Calculated properties

| Formula | Space group | System | Theory | Work function [eV] |
|---|---|---|---|---|
| Ni4Sn3Sb | Pmm2 | (010) surface, ending in half a plane of SnSb over 2 Ni | r2SCAN meta-GGA | 4.52 |
| (010)-oriented SnInAu₂ surface | #59 | InSn-terminated, with 2 Au beneath | r2SCAN meta-GGA | 4.02 |
| niobium dioxide (NbO₂) | #14 | (001) facet, O-terminated, with O and Nb beneath | r2SCAN meta-GGA | 4.51 |
| (110)-oriented InNi₂Gd₂ surface | #65 | Gd-terminated, with Ni beneath | r2SCAN meta-GGA | 2.88 |
| Mn3GeC | I4/mcm | (110) surface, ending in Mn2Ge2 over Mn | r2SCAN meta-GGA | 4.14 |
| (0001)-oriented Zn₃NiY₃Ge₂ surface | #189 | Y₃Ni-terminated, with Zn₃Ge₂ beneath | r2SCAN meta-GGA | 3.57 |
| Sr2PdSb2 | C2/m | (001) surface, ending in Sb over Sr | r2SCAN+rVV10 | 4.34 |
| AuSnIrS3 | Cmcm | (001) surface, ending in S over Ir | r2SCAN meta-GGA | 5.59 |
| (011̄2)-oriented Al₈NbHf₃ surface | #160 | terminated by 6 Al, with 2 Hf beneath | r2SCAN meta-GGA | 4.10 |
| (001)-oriented RhCo₃Zr₄ surface | #6 | Co-terminated, with Zr beneath | r2SCAN meta-GGA | 4.11 |
| ErMg2 | P63/mmc | (0001) surface, ending in Er over Mg | r2SCAN meta-GGA | 3.44 |
| Ba5CrN5 | C2/m | (11-1) surface, ending in N over 2 Ba | r2SCAN+rVV10 | 2.53 |